## foordite (tin niobate), Cl_O center, site 8f at 0.07 0.08 0.59
r2SCAN with HSE06 band edges results
remark: further charges may be stable
zero phonon line (hole capture at charge 0): 2.09 eV
relaxation energy (hole capture at charge 0): 0.54 eV
mean phonon energy (hole capture at charge 0): 75 meV
lower bound on the Huang Rhys factor (hole capture at charge 0): 7.2
classical barrier to nonradiative capture (hole capture at charge 0): 1.11 eV
emission peak if radiative (hole capture at charge 0): 1.55 eV